First-principles data

According to harmonic transition-state theory on rev-vdW-DF2, the reaction HCOOH* → HCO* + OH* on Ru(0001) precovered with 2.9 tmm per nm² (1.02 nm² cell, tmm: trimethylenemethane) (remark: this method missed its lab check on clean surfaces' barriers; an adsorbed state may be short-lived) has a log10 of the site-normalized backward rate constant in s⁻¹ at unit coverages, 300 °C of 8.2.

According to harmonic transition-state theory on rev-vdW-DF2, the reaction SiH₄* + Cl* → SiH₃* + HCl* on Rh(211) precovered with 5.6 Cl per nm² (1.07 nm² cell) (remark: this method missed its lab check on clean surfaces' barriers; an adsorbed state may be short-lived; only an estimate, as no saddle converged) has a log10 of the site-normalized backward rate constant in s⁻¹ at unit coverages, 300 °C of -5.5.

At the harmonic transition-state theory on r2SCAN+rVV10//rev-vdW-DF2 level, CH₃CH₂I* → CH₃CHI* + H* on Ir(111) precovered with 7.8 CO/nm² (1.03 nm² cell) (remark: the same calculation in rev-vdW-DF2 missed its lab check on clean surfaces' barriers; the layer rearranges into a higher form than its reference, and a lower one may exist; an adsorbed state may be short-lived; the barrier may be too high, as the path starts above the reactants' lowest state) shows a log10 of the site-normalized backward rate constant in s⁻¹ at unit coverages, 300 °C of 3.0.